DFT results

V_O in a-In-Ga-Zn-O (In:Ga:Zn = 4:2:3), simulation cell of 168 atoms, sample ID 4
functional: HISS
remark: a learned potential made the glass; not checked against measurements
percolation threshold energy for long-range hopping above the most stable site, charge state +2: 1.47 eV

thermal ALD of rhodium films on Rh(111) from the β-diketonate precursor Rh(acac)(CO)2 with HCOOH as the second reactant, doses: 10 Pa for 2 s then 100 Pa for 10 s, with 5 s purges, acac: acetylacetonate
functional: a mean-field microkinetic model on r2SCAN+rVV10//rev-vdW-DF2 (worse than guessing on published processes)
remark: this model missed its lab check; the model has no sink for the precursor's carbon, so any that stays limits growth; saturation is unsure, as dense layers rebuild the surface; the slab's lower magnetic state isn't used; unlimited, CVD-like growth from an endless supply of gas, with solid C favoured
net growth per cycle (GPC) of Rh at 300 °C: 1.0 atoms/nm²
net growth per cycle (GPC) of Rh at 400 °C: 19 atoms/nm²

copper thermal ALD on Cu(111), metal precursor [CuCl]3, co-reactant H2, doses: 10 Pa for 2 s then 100 Pa for 10 s, with 5 s purges
functional: a mean-field microkinetic model on r2SCAN+rVV10//rev-vdW-DF2 (worse than guessing on published processes)
remark: this model missed its lab check; growth may be false or begin too cold, as the functionals may put it too far downhill
bottom of the ALD process temperature window, scan of 50–400 °C: 175 °C
ALD window upper limit (scan range 50–400 °C): 400 °C

a (111) superlattice of perovskite SrTiO3 and LaAlO3, 3 and 1 cation planes in turn, stress-free, space group P1
functional: r2SCAN+rVV10
remark: not checked against measurements
average length of the bonds to strontium: 2.723 Å
shortest Sr–X bond (X = any bonded atom): 2.585 Å
ECN of Sr: 11.5
max. Sr displacement from ideal site: 0.05 Å
average length of the bonds to lanthanum: 2.676 Å
shortest La–X bond (X = any bonded atom): 2.541 Å

amorphous In-Zn mixed oxide with a molar In-to-Zn ratio of 1:1, O atom (bonded to 3 In and 1 Zn at 2.07 to 2.23 Å), melt-quench model no. 4, without defects
functional: LAK on r2SCAN geometries
remark: such values missed their lab check; a learned potential made the glass
¹⁷O C_Q: 3.16 MHz

TiN(100) (clean surface), reaction [C4H9S]* + Ru(dmbd)(CO)3 → [C4H9S]Ru(dmbd)(CO)2* + CO (Ru(dmbd)(CO)3 = tricarbonyl(2,3-dimethylbutadiene)ruthenium) at a full inhibitor layer of butanethiol (bound by BuSH → C4H9S* + ½ H2; 5.6 per nm²), 1.78 nm² supercell
functional: r2SCAN+rVV10
remark: not checked against measurements; from a constrained structure, not a true saddle; the reference layer relaxed to a lower form
TS energy relative to separated reactants: 4.68 eV

monoclinic (P21/c) Hf0.5Zr0.5O2 with Sn on 6.25% of the cation sites, stress-free, one quasi-random Hf15Zr15Sn2O64 cell
functional: PBEsol
remark: not checked against measurements
mean optical dielectric constant: 5.12

Ru(hcp)/Mo(bcc) interface in the (0001)/(110) orientation, most stable of 3 small samples, stacked bottom to top, 15:14 surface unit cells, max. strain 1.4%, 11° twist between close-packed directions, the two interfacial planes randomly intermixed (~50% of atoms exchanged)
functional: LAK + Landauer transport
remark: the same calculation in r2SCAN missed its lab check on sharp joins of pure metals; the mixing is imposed, and needn't be stable
Sharvin-corrected specific resistance: 0.959 fΩ m²
average reflection probability R for electrons incident from the lower Ru side: 64.9 %
average electron reflection coefficient, incident from the top Mo: 48.2 %
Landauer conductance per unit area: 0.5895 ×10¹⁵ S/m²

amorphous In-Zn oxide (In:Zn = 1:3), Zn atom (bonded to 4 O; 2.81 Å from the defect) at interstitial H (charge -1; as a hydroxyl; nearest metals Zn at 2.4 Å, In at 2.5 Å, Zn at 2.6 Å, In at 2.6 Å and Zn at 2.8 Å)
functional: LAK on r2SCAN geometries
remark: such values missed their lab check; a learned potential made the glass; metals trap two of the electrons, and in HSE06 such forms are almost never as stable as charge +1; includes a lasting rearrangement of the glass; the sign means little, as η is near 1
⁶⁷Zn quadrupolar coupling constant C_Q: -21.2 MHz

Ru(10-15) with adsorbed CH3CHO
functional: RPBE//rev-vdW-DF2
remark: the same calculation in rev-vdW-DF2 missed its lab check on binding energies
Gibbs free energy change on adsorption (harmonic) at 200 °C and 10 Pa: 0.43 eV
Gibbs free energy change on adsorption (harmonic) at 300 °C and 10 Pa: 0.71 eV
Gibbs free energy change on adsorption (harmonic) at 400 °C and 10 Pa: 0.98 eV

gaseous SiMe3(nBu), name: butyltrimethylsilane
functional: r2SCAN-D4//ωB97X-D3(BJ)
remark: not checked against measurements
IE_v: 9.20 eV
ionization energy (adiabatic): 8.39 eV

the reaction IrF6* + B* → IrF5* + BF* on Ir(211)
functional: rev-vdW-DF2
Ir-F separation at the saddle point for the dissociating bond: 2.01 Å
F···B distance in the TS geometry (bond making): 2.52 Å
transition-state imaginary-mode wavenumber with immobile slab atoms, sign dropped: 43 cm^-1
net atomic Bader charges summed over the adsorbate in the transition state: -0.84 e
ΔZPE‡ (forward): -0.01 eV

EtOH adsorbed on fluorinated rutile SnO2(110), with 4.7 terminal F and 4.7 bridging F per nm², adsorbed without dissociation, 0.78/nm²
functional: r2SCAN+rVV10
substrate deformation energy E_def,sub: 0.92 eV
molecular deformation energy on adsorption: 0.07 eV
adsorbate-slab interaction energy, excluding deformation energies: -1.95 eV
change in nonlocal dispersion energy on adsorption: -0.27 eV

free-standing ZrO2 slab (parent phase: polar orthorhombic Pca21, orientation: (100), cation layers: 6), Gd-doped in the outermost cation plane, 2 Zr replaced and 1 O removed per 1×2 cell of 51 Å², no adsorbates, polar axis c
functional: PBEsol on r2SCAN+rVV10 geometries
remark: not checked against measurements; the doped film is only metastable
energy to dissolve cubic bixbyite Gd2O3 in the host and precipitate monoclinic ZrO2: 0.091 eV per Gd
Δ(E_vac,near − E_vac,far) on doping (faces near to and far from the dopants): -0.75 eV

hydroxylated α-cristobalite SiO2(101) with 4.9 single silanols per nm², reaction O-Hf(NEtMe)3* → O-HfH(NEtMe)2* + MeN=CHMe (β-hydride elimination; following O-H* + Hf(NEtMe)4 → O-Hf(NEtMe)3* + HNEtMe; the grafted Hf is bonded to one O and one OH of the surface), 1.63 nm² surface cell
functional: transition-state theory on HSE06-D3(BJ)//r2SCAN+rVV10
remark: not checked against measurements; the products lie above the transition state; the saddle may be that of another motion
lg(k/s⁻¹) at 100 °C: -9.5
lg(k/s⁻¹) at 200 °C: -4.8
lg(k/s⁻¹) at 300 °C: -1.7
lg(k/s⁻¹) at 400 °C: 0.5

bare W(110), reaction Ru(EtCp)(NC4H4) → Ru(EtCp)* + NC4H4* (Ru(EtCp)(NC4H4) = (ethylcyclopentadienyl)(pyrrolyl)ruthenium), 1.13 nm² cell
functional: RPBE//r2SCAN+rVV10
remark: r2SCAN+rVV10 missed its lab check on barriers; a higher saddle may lie on the way
TS energy relative to separated reactants: -1.57 eV